Simulation summary

Calculations on Pt2Cd [Fd-3m] with r2SCAN+rVV10 yield a mean atomic volume of 17.4 Å³/atom.

With r2SCAN+rVV10, we obtain for Ca₄As₂S [Fd-3m] a mean atomic volume of 31.1 Å³/atom.

With r2SCAN meta-GGA, we obtain for Ir₂Mn [Cm] a minimum anti-site pair energy of 0.21 eV.

Calculations on ZnCeGeO [P4/nmm] with r2SCAN meta-GGA yield a mean atomic volume of 17.4 Å³/atom.

With HSEsol, we obtain for Ga8BiAs7 [F-43m] a calculated Eg of 0.63 eV.

Calculations on Ni₃Gd₂Si [R-3m] with r2SCAN+rVV10 yield a calculated Eg of 0.00 eV.

With r2SCAN+rVV10, we obtain for the (111) face of ScGe₃ [Cmcm] a vacuum work function of 4.05 eV.

Calculations on the Liᵢ defect in ordered InTe₀.₅S₂.₅ [P1] with r2SCAN+rVV10, against HSE06's band edges yield a donor transition level below the conduction band minimum of 1.03 eV, an energy of the defect's acceptor level (E_VBM = 0) of 1.56 eV and a distance of the deepest charge transition level from the closer band edge of 1.03 eV.

With r2SCAN meta-GGA, we obtain for PtLuP [P-6m2] a theoretical density of 12.18 g cm⁻³, an energy above the convex hull of competing phases of -30 meV per atom, a cohesive energy of 5.87 eV/atom and an electronic DOS g(EF) of 0.32 per eV per atom.

With r2SCAN+rVV10, we obtain for In8SbAs7 [F-43m] a mean atomic volume of 28.9 Å³/atom.

Calculations on ErSrF₅ [C2/c] with r2SCAN+rVV10 yield a mean atomic volume of 13.1 Å³/atom.

With r2SCAN meta-GGA, we obtain for the (011) surface of Sr3Mg4Ge4 [Immm] a vacuum work function of 2.94 eV.

With r2SCAN+rVV10, we obtain for In₂AuPd [P-3m1] a mean atomic volume of 20.9 Å³/atom.

With r2SCAN meta-GGA, we obtain for Ga₂PdEr [Cmcm] a bulk modulus B0 of 112 GPa.

Calculations on Bi₄Ti₄Hf [I4/m] with r2SCAN meta-GGA yield a theoretical density of 9.14 g cm⁻³, an energy above the convex hull of competing phases of 4 meV per atom, a cohesive energy of 4.06 eV/atom and an electronic DOS g(EF) of 0.53 per eV per atom.

With r2SCAN meta-GGA, we obtain for Pd₂Y₃ [R-3] a theoretical density of 6.49 g cm⁻³, an energy above the convex hull of competing phases of 13 meV per atom, a cohesive energy of 4.84 eV/atom and an electronic DOS g(EF) of 1.03 per eV per atom.